DFT results

formula & space group & theory & result \\
\hline
H$_{3}$S$_{2}$ & P1 & HSE06 & calculated least direct gap 5.00 eV; calculated band gap with spin-orbit coupling 4.65 eV \\
ScPaSe$_{4}$ & C2/m & HSE06 & calculated least direct gap 1.96 eV; calculated band gap with spin-orbit coupling 1.82 eV; calculated least direct gap with spin-orbit coupling 1.90 eV \\
AgScPuS$_{4}$ & Imma & HSE06 & calculated least direct gap 1.46 eV \\
CdInSbS & R3m & HSE06 & calculated least direct gap 0.28 eV; calculated band gap with spin-orbit coupling 0.00 eV \\
CsZnVCl$_{6}$ & C2 & HSE06 & calculated least direct gap 3.04 eV \\
Ni$_{3}$V$_{2}$Se$_{8}$ & Pbam & HSE06 & calculated least direct gap 0.80 eV; calculated band gap with spin-orbit coupling 0.61 eV \\
LiEu$_{2}$(CN$_{2}$)Br$_{3}$ & Fd-3m & HSE06 & calculated least direct gap 3.13 eV \\
NaCuInBr$_{6}$ & C2 & HSE06 & calculated least direct gap 1.95 eV \\